DFT results

Crystal, System, Functional, Remark, Al 2p3/2 BE shift from the substrate signal [eV]
amorphous Al2O3 surface at a coverage of 7.2 F atoms per nm², "surface Al atom (bonded to F and 3 O, and to F of the adsorbate; 3.5 Å below the adsorbate-free surface's top heavy atom) beside reacted MoF6 (turned into F6MoO (with O from the slab, on Al)), areal coverage of 0.90 per square nanometer", HSE06 ΔSCF on r2SCAN+rVV10 geometries, "its lab check passed, but had no case like this; one small patch, and a learned potential made the glass; the surface is metastable, as it has a lower form; other products may be lower", 0.30
bare RuAl(110), "surface Al atom (bonded to 6 Ru and 2 Al, and to N and Si of the adsorbate; 0.2 Å above the adsorbate-free surface's top heavy atom) beside reacted SiH2(NMe2)2 (split into C4H12N2Si (on Al and Ru) and 2 × H (on Ru)), coverage 1.00 per nm²", RPBE ΔSCF on r2SCAN+rVV10 geometries, "its lab check passed, but had no case like this; other products may be lower", 0.62